Simulation summary

Calculations on an ultrathin sheet of Hf2TiTe6 with SOGGA (remark: doubtful) yield a DOS within ~0.4 eV of EF of 0.339 states/eV per atom.

With vdW-DF2, we obtain for Sr2Ca2In2N [I41/amd] a DOS within ~0.4 eV of EF of 0.443 states/eV per atom.

Calculations on NbMo3S4Se4 [Pmm2] with r2SCAN+D3(BJ)-ATM yield a DOS within ~0.4 eV of EF of 0.323 states/eV per atom.

Calculations on TaZn7 [Fm-3m] with PBEsol yield a DOS within ~0.4 eV of EF of 0.335 states/eV per atom.

Calculations on a Pt_Ag center (next to 12 Ag) in AuAg7 [Fm-3m] (substitution level 1/28) with LDA yield a DOS within ~0.4 eV of EF of 0.266 states/eV per atom.

With HSE06, we obtain for a V_Yb× center in YbHg [Pm-3m] (calculated in a cell of 32 atoms) (remark: doubtful) a DOS within ~0.4 eV of EF of 0.474 states/eV per atom.

With HSE06, we obtain for an Y_Nb center (site 1 of 2) in HfNb2Si2C5 [Cm] (substitution level 1/6) (remark: doubtful: the average over energy may be far from the value at the Fermi level itself, and can even change the other way) a DOS within ~0.4 eV of EF of 0.256 states/eV per atom.

Calculations on a Zn_Ge center (site 1 of 2) in SrLaRu2Ge2 [P4mm] (substitution level 1/8) with r²SCAN yield a DOS within ~0.4 eV of EF of 0.574 states/eV per atom.